First-principles data

## ordered Mg0.5Zn0.5Se0.875Te0.125 (P3m1, no. 156)
r2SCAN results
hole effective mass mh* harmonically averaged over directions: 0.484 m_e

## Mg4CdZnS6 (P2/m, no. 10), external pressure of 4 GPa
optB86b-vdW results
hole effective mass mh* harmonically averaged over directions: 0.738 m_e

## C8H18As2O4 (C2/m), at 2 GPa
r2SCAN+D4 results
hole effective mass mh* harmonically averaged over directions: 3.364 m_e

## ordered MgTiIrIn0.5Al0.5 (P-4m2, no. 115), -1% biaxial strain parallel to (001)
PBEsol results
hole effective mass mh* harmonically averaged over directions: 0.686 m_e
median photon energy hν for optical transitions: 2.357 eV
energy relative to the unstrained structure: 1.292 meV per atom
mean biaxial stress (tension positive): -1.256 GPa

## C2H4N4 (P21/c, no. 14), external pressure of 1.5 GPa
optB88-vdW results
remark: doubtful
hole effective mass mh* harmonically averaged over directions: 9.014 m_e

## C7H5NO5 (P-1, no. 2), ε_biax = +1.6% in the (100) plane, all other strains zero
r2SCAN+rVV10 results
hole effective mass mh* harmonically averaged over directions: 3.065 m_e
energy relative to the unstrained structure: 0.667 meV per atom
mean biaxial stress (tension positive): 0.662 GPa

## Ga4B3N7 (R3m)
PBEsol results
hole effective mass mh* harmonically averaged over directions: 0.572 m_e

## BaLi2GeSSe3 (P1, no. 1)
BEEF-vdW results
hole effective mass mh* harmonically averaged over directions: 0.862 m_e